DFT results

TaSn3S4Se4 (No. 6) by HSE06+D3(BJ) -> calculated band gap E_g 0.0 eV